DFT results

With HISS, we obtain for CaInAlCl6 in P312 an elastic stiffness coefficient c44 of 6.27 GPa, a maximum phonon frequency at Γ (simulation cell) of 347.1 cm^-1, a Poisson's ratio (Voigt–Reuss–Hill average) of 0.338, a polycrystalline P-wave velocity of 3.332 km s⁻¹, a vt (polycrystal) of 1.650 km s⁻¹ and an elastic-constant Debye temperature TD of 177.9 K.

With DFT-PBEsol, we obtain for Ba2SrPbTe4 in P2/m an εs of 18.7.

With r2SCAN+SOC, we obtain for Pt2AuIn in P4/mmm an average DOS within approximately ±0.2 eV of the Fermi level of 0.197 states/eV per atom.

Calculations on Si6SnC2Ge3 in Fmm2 with MS-PBEl yield an effective mass of electrons of 0.21 m_e.